Calculated properties

* marcasite-type FeSe2 (space group Pnnm, no. 58): mBJ (remark: doubtful) computed energy gap 1.13 eV [observed: band gap = 1.0 eV (orthorhombic)]